DFT results

formula; system; theory; remark; ¹⁷O quadrupole coupling C_Q (eQV_zz/h) [MHz]; EFG tensor asymmetry
amorphous InGaZnO4 of low density (5.24 g/cm³); "O atom (bonded to 4 In; 2.85 Å from the defect) at interstitial H (charge -1; as H on metal; nearest metals Ga at 1.6 Å, Zn at 1.7 Å, In at 3.3 Å, Ga at 3.4 Å and In at 3.4 Å)"; r2SCAN; "such values missed their lab check; a learned potential made the glass; usually not the lowest form at this charge"; 2.02; 0.79